Calculated properties

With r2SCAN+rVV10, we obtain for monoclinic ScBi$_{3}$S$_{6}$ (P2$_{1}$/m, #11) a scandium electric field gradient (V$_{zz}$) of 0.87 ×10²¹ V/m², a quadrupole asymmetry parameter for scandium of 0.80, a Sc NQCC (absolute value) of 4.65 MHz and a maximum scandium nuclear quadrupole resonance (NQR) frequency of 0.927 MHz.
With r2SCAN+rVV10, we obtain for rhombohedral As$_{2}$TeSe$_{2}$ (R3m, #160) a tellurium electric field gradient (V$_{zz}$) of -4.51 ×10²¹ V/m² and a quadrupole asymmetry parameter for tellurium of 0.00.